r²SCAN on HSE06 geometries gives Ag at the In position (AgIn) in bixbyite In2O3 (charge +1, spin 1/2, on the In site with 6 O at a mean 2.18 Å, about Ci symmetry, nucleus: In with 6 O at 2.11 to 2.22 Å, 3.84 Å from the atom with the most spin, mean of 2 alike) an indium-115 quadrupole coupling constant eQV_zz/h of -127 MHz and a net spin within the atom's Voronoi cell of 0.001 electrons.